{"formula": "Na2CdSnCl6", "sg": "R3", "xc": "r2SCAN+rVV10", "Cd–Cl nearest-neighbor distance [Å]": 2.60, "Na–Cl nearest-neighbor distance [Å]": 2.72, "Sn–Cl nearest-neighbor distance [Å]": 2.77}
{"formula": "Ag2GeSbSe4", "sg": "Pmn2_1", "xc": "r2SCAN+rVV10", "Ge–Se nearest-neighbor distance [Å]": 2.59, "Sb–Se nearest-neighbor distance [Å]": 2.71, "Ag–Se nearest-neighbor distance [Å]": 2.79}